{"formula": "ordered W0.25Mo0.75STe", "sg": "Pm, #6", "case": "biaxial ε_∥ = +1.5%, (001) plane", "xc": "rev-vdW-DF2", "volume [Å³/atom]": 22.3}
{"formula": "PtNi3GeSi3", "sg": "Pm", "case": "-2.4% biaxial strain in the (001) plane", "xc": "PBE", "volume [Å³/atom]": 13.1}
{"formula": "NbZr2CN2", "sg": "P3m1", "xc": "PET-OMat-S (machine-learned potential)", "volume [Å³/atom]": 12.0}
{"formula": "ZrWTi2C4", "sg": "R-3m", "xc": "MACE-MPA-0 (machine-learned potential)", "volume [Å³/atom]": 11.0}
{"formula": "Pd2Ge", "sg": "P63/mmc, #194", "case": "under 10 GPa pressure", "xc": "PET-OMat-S (machine-learned potential)", "volume [Å³/atom]": 14.5}
{"formula": "ordered Zr0.4Ti0.6N", "sg": "I4/mmm, #139", "xc": "PBE", "volume [Å³/atom]": 10.8}
{"formula": "ordered Cd0.2Zn0.8S0.8Te0.2", "sg": "R3m, #160", "case": "biaxial ε_∥ = +2%, (0001) plane", "xc": "PBE", "volume [Å³/atom]": 23.8}
{"formula": "TiSiC2", "sg": "P3m1", "case": "-0.5% uniaxial strain along [0001]", "xc": "PBE", "volume [Å³/atom]": 11.9}
{"formula": "ordered In0.2Al0.8P", "sg": "R3m, #160", "case": "+0.5% strain applied along the [0001] axis", "xc": "PBEsol", "volume [Å³/atom]": 21.4}
{"formula": "Mg2SSe", "sg": "P3m1", "xc": "PBE", "volume [Å³/atom]": 24.9}
{"formula": "BaCaSi4", "sg": "P2/m", "case": "-1% uniaxial strain along [010]", "xc": "PET-OMAD-S (machine-learned potential)", "volume [Å³/atom]": 22.7}
{"formula": "PdAuSn8", "sg": "C222", "xc": "MACE-MPA-0 (machine-learned potential)", "volume [Å³/atom]": 25.4}